Calculated properties

We ran DFT (r2SCAN) on a Sc-for-Ga substitution (ScGa) in GaSb (on 1 of 16 sublattice sites) and found that its calculated largest gap near EF is 0.606 eV and its calculated energy gap between occupied and unoccupied states is 0.606 eV. Measurements on undoped GaSb (zincblende, F-43m) find a band gap of 0.67 eV (300 K).
When AgCu (P2₁/m, monoclinic) is calculated with GAM (remark: doubtful: it includes the strain energy of another functional's geometry), the formation energy is 0.13 eV per atom.